Simulation summary

a threefold-coordinated Si atom (C_3≡Si•) near the interface of SiO2 on polar 4H-SiC faces (0.8 Å into the 4H-SiC from interface 1, the Si face, (0001), of 4H-SiC against SiO2, total charge 0, reaction: Si• + HCl → Si-Cl + H) was studied in HSE06 (remark: one path at one site in one model; the released atom ends up bonded, not free; an end point may not be fully relaxed; the reactants have a lower arrangement; not checked against measurements), where its forward barrier equals 1.47 eV and its reaction energy (final less initial state) equals -0.95 eV.